Computed values

* elementary step N2H4* → NH2NH* + H* on F-covered Rh(111) with 11.9 preadsorbed F atoms per nm², in-plane cell area 1.01 nm²: optB88-vdW//rev-vdW-DF2 (remark: not checked against measurements) reaction energy with each species adsorbed separately 1.24 eV
* the reaction CH3CH* → CH2CH* + H* on Ir(100): optB88-vdW//rev-vdW-DF2 (remark: not checked against measurements) reaction energy with each species adsorbed separately -0.34 eV
* surface dissociation step CH3C(CH)C(CH2)CH3* + * → CH3C(CH)C(CH)CH3* + H* on Al/Ru-terminated RuAl(110): RPBE//rev-vdW-DF2 (remark: not checked against measurements) reaction energy with each species adsorbed separately -0.28 eV
* cleavage of hydrogen from surface-bound CH2CH(CH2)NH, with CH2CH(CH2)N and H both staying adsorbed, on NiAl(100) terminated by aluminum: RPBE//rev-vdW-DF2 (remark: not checked against measurements) reaction energy with each species adsorbed separately 0.36 eV